With PET-OMat-S+D3(BJ) (machine-learned potential), we obtain for rhombohedral Li2PdBr6 [R-3] a formation energy of -1.11 eV atom⁻¹.
Calculations on trigonal CsKGe2P2 [P3m1] with PBEsol yield a harmonic mean of the directional hole effective masses of 0.290 mₑ, a VRH shear modulus G of 24.39 GPa, a Hill-averaged Young's modulus of 60.15 GPa, a C11 of 73.34 GPa and a C12 of 23.10 GPa.
Calculations on AgCu8 [I4/mmm] with PET-OMat-S (machine-learned potential) yield a volume of 12.5 A^3/atom.
With PBEsol, we obtain for cubic FeAl12 [Im-3] a volume of 15.7 A^3/atom.
With r²SCAN+D3(BJ), we obtain for trigonal ZrMo2S8 [P-3m1] a volume of 25.1 A^3/atom.
With PBEsol, we obtain for rhombohedral Au2AlInO4 [R-3m] (with the lattice vectors of Au2AlGaO4) a DOS near E_F (about ±0.2 eV) of 0.091 states/eV per atom, a VRH shear modulus G of 38.84 GPa, a Hill-averaged Young's modulus of 110.6 GPa, a C11 of 308.9 GPa, a C12 of 157.3 GPa and a C13 of 191.7 GPa.
With r²SCAN+rVV10, we obtain for monoclinic ZrTa2SnSe8 [P2/m] (-1% uniaxial deformation along [010]) a maximum first-shell bond length around zirconium of 2.689 Å and an average Poisson strain of 0.216 %.
With PBEsol, we obtain for Cd3ZnS2Te2 [Pmm2] an electron effective mass of 0.07 mₑ.